First-principles data

Task: estimate the r2SCAN+rVV10 result for a surface Ge atom (bonded to 3 Ge, and to O of the adsorbate; 0.6 Å below the adsorbate-free surface's top heavy atom) beside intact adsorbed acetylacetone (enol) on bare Ge(100) slab with p(2×2) dimer buckling (surface coverage 0.78 nm⁻²).
Answer: minimum Ge–Ge bond length 2.44 Å, maximum bond distance r_max(Ge–Ge) 2.48 Å and d(Ge–O_ads) 1.87 Å